Calculated properties

| Crystal | Space group | System | Theory | Remark | m_e* [mₑ] |
|---|---|---|---|---|---|
| α-nitrogen (N) | - | at 2 gigapascals | HSE06+D3 | doubtful: the pseudopotential, basis or grid may have caused an error | 1.26 |
| Al7P4Sb3 | R3 | - | DFT-HSE06 | - | 0.31 |
| SbTlF6 | R-3 | - | HSEsol | - | 0.93 |
| Al4InGaP4As2 | Cm | +4.5% uniaxial deformation along [001], cell otherwise fixed | DFT-r2SCAN | - | 0.35 |